zinc-blende aluminium arsenide, magnesium on the aluminum site (Mg(Al)), 1/16 substitution
functional: r2SCAN meta-GGA
theoretical largest spacing between adjacent energy levels near the Fermi level: 1.799 eV
theoretical energy gap between occupied and unoccupied states: 0.000 eV
lab value: undoped AlAs (cubic, F-43m): band gap 2.16 eV (indirect)

orthorhombic ordered Mg0.5Zn0.5O (Pmc21), aluminum on the magnesium site (Al(Mg)), 1/8 substitution
functional: GGA-PBEsol
theoretical largest spacing between adjacent energy levels near the Fermi level: 1.932 eV
theoretical energy gap between occupied and unoccupied states: 0.000 eV
lab value: Mg0.5Zn0.5O (alloy): band gap 4.5 eV (film)

HfZrSi2O8 (I-4), neutral Zr vacancy, 60-atom cell
functional: PW91
theoretical largest spacing between adjacent energy levels near the Fermi level: 3.545 eV
theoretical energy gap between occupied and unoccupied states: 0.234 eV

rhombohedral Mg2Zn5O7 (R3m), neutral zinc monovacancy (V(Zn)) (site 1 of 5), supercell size: 42 atoms
functional: PBE+D3
theoretical largest spacing between adjacent energy levels near the Fermi level: 1.130 eV
theoretical energy gap between occupied and unoccupied states: 0.000 eV

calcite-type GaBO3 (R-3c), neutral B vacancy, 40-atom cell
functional: HSE06 hybrid DFT
theoretical largest spacing between adjacent energy levels near the Fermi level: 2.916 eV
theoretical energy gap between occupied and unoccupied states: 0.859 eV
total spin magnetic moment of the cell: 3 Bohr magnetons
max. atomic spin moment m_s: 0.841 Bohr magnetons

monoclinic ordered Ge0.2Si0.8 (Cm)
functional: DFT-LDA
theoretical largest spacing between adjacent energy levels near the Fermi level: 0.495 eV
theoretical energy gap between occupied and unoccupied states: 0.495 eV
lab value: Ge0.2Si0.8 (alloy, amorphous): optical gap 1.62 eV (film, hydrogenated (a-Si1-xGex:H), glow discharge)

trigonal ordered In0.25Ga0.75S (P3m1)
functional: DFT-LDA
theoretical largest spacing between adjacent energy levels near the Fermi level: 1.156 eV
theoretical energy gap between occupied and unoccupied states: 1.156 eV

monoclinic Na2Cu4S3 (C2/m), neutral copper-on-sodium antisite (Cu(Na)) (13-fold site), supercell size: 36 atoms
functional: r2SCANh
remark: doubtful
theoretical largest spacing between adjacent energy levels near the Fermi level: 0.371 eV
theoretical energy gap between occupied and unoccupied states: 0.371 eV